At the LDA level, Zr2Al [I4/mcm] shows a cell volume per atom of 19.7 Å³ per atom. According to GGA-PBEsol, Mg2Hg2S3Se [P3m1] (remark: without LO-TO splitting) has an ω_max(Γ) of 349 cm^-1.